BEEF-vdW gives YSc3Pd8Cu4 in Immm (remark: doubtful: it includes the strain energy of another functional's geometry) an energy of mixing from ScPd2Cu and YPd2Cu in the I4/mmm structure of 4.474 meV/atom.